ordered Ta₁.₅Nb₀.₅O₅ in Pmm2, +4.5% uniaxial strain along [001]
functional: GGA-PBE
CBM effective mass: 0.62 mₑ

Ca4 I5 P1 in I4/mmm
functional: PBE+D3(BJ)
CBM effective mass: 0.44 mₑ

Al6 As1 P5 in C222
functional: WC
CBM effective mass: 0.31 mₑ

K2AgNbS4 in Fddd
functional: r2SCAN+rVV10
remark: doubtful
CBM effective mass: 1.67 mₑ

FeGa₃ (iron trigallide) in P4₂/mnm, -1% biaxial strain in the (001) plane
functional: GGA-PBE
remark: doubtful
CBM effective mass: 1.01 mₑ

Ge2 N4 Si1 in Pm, -1% uniaxial strain along [010]
functional: PBE+D3(BJ)
CBM effective mass: 0.36 mₑ

Cd1 Mg3 O6 Zn2 in Cm, +2% biaxial strain in the (001) plane, other dimensions held
functional: GGA-PBEsol
CBM effective mass: 0.23 mₑ

Ga2 In1 P3 in P3m1, -1.5% biaxial strain in the (0001) plane
functional: GGA-PBEsol
CBM effective mass: 0.09 mₑ

Hf2 O6 Pb1 Sr1 in Pmm2, on the lattice of BaPbHf2O6
functional: GGA-PBE
remark: doubtful
CBM effective mass: 1.08 mₑ

Cl1 Ga2 I1 Te2, isolated sheet
functional: GGA-PBEsol
remark: doubtful: the k-points may have missed a band edge, or a crossing of bands
CBM effective mass: 0.36 mₑ

B1 In1 N2 in Aem2
functional: vdW-DF-C09
CBM effective mass: 0.50 mₑ

Ba1 Cl1 F1 in P4/nmm
functional: r2SCAN meta-GGA
CBM effective mass: 0.54 mₑ

InGaSe2 in P3m1, +3% uniaxial strain along [11-20], other dimensions held
functional: r2SCAN+rVV10
CBM effective mass: 0.10 mₑ

Na2 Se5 Si2 in Cmcm, -2.25% biaxial strain in the (100) plane
functional: GGA-PBEsol
remark: doubtful
CBM effective mass: 0.71 mₑ

ZrSiC2 in P63mc, +0.75% biaxial strain in the (0001) plane
functional: GLLB-SC
CBM effective mass: 0.58 mₑ

rock-salt RbF in Fm-3m, -1% biaxial strain in the (110) plane
functional: PBE+D4
CBM effective mass: 0.47 mₑ

cubic caesium lead chloride
functional: LDA (VWN)
CBM effective mass: 0.25 mₑ

Al1 N6 Sc5 in R3, on the lattice of Ga5AlN6
functional: r2SCAN meta-GGA
CBM effective mass: 1.56 mₑ

Al2 Lu1 O6 Y1 in P2₁/c
functional: r2SCAN meta-GGA
CBM effective mass: 0.42 mₑ

ordered Cd₀.₂₅Zn₀.₇₅Te in R3m
functional: GGA-PBE
CBM effective mass: 0.07 mₑ

ordered In₀.₂₅Ga₀.₇₅Se in Cm, +2.25% uniaxial strain along [100], other dimensions held
functional: PBE+D3(BJ)
CBM effective mass: 0.11 mₑ

Br2 Cd1 F2 K2 in P4/mmm
functional: DFT-LDA
CBM effective mass: 0.36 mₑ

Ag1 Li1 Nb2 O6 in R32
functional: GGA-PBE
CBM effective mass: 0.59 mₑ

Ge1 N8 Si4 Sn1 in Pm, +3% biaxial strain in the (001) plane
functional: GFN1-xTB (tight binding)
CBM effective mass: 1.31 mₑ

Cs2ClBr in R-3m
functional: WC
CBM effective mass: 0.39 mₑ

BiSi2NbO8 in I-4m2
functional: r2SCAN meta-GGA
CBM effective mass: 1.59 mₑ

21R-carborundum, +2% biaxial strain in the (0001) plane
functional: GFN1-xTB (tight binding)
CBM effective mass: 0.60 mₑ
lab value: unstrained SiC (phase not stated): electron mass 0.6 m_e (mean value)

Al1 As1 Ga1 P1 in Pmc2₁, +3.6% shear strain between [001] and [010]
functional: PBE+D3(BJ)
CBM effective mass: 0.24 mₑ

Ge1 O8 Zr3 in C2/m, on the lattice of Sn3GeO8
functional: GGA-PBEsol
CBM effective mass: 0.65 mₑ

ordered Cd₀.₅Zn₀.₅Te in P3m1, at 6 GPa
functional: GGA-PBEsol
CBM effective mass: 0.10 mₑ

alpha-stannous selenide in Pnma, +2.25% uniaxial strain along [010]
functional: DFT-LDA
CBM effective mass: 0.16 mₑ

PbMg3S4 in R3m
functional: GGA-PBEsol
CBM effective mass: 0.75 mₑ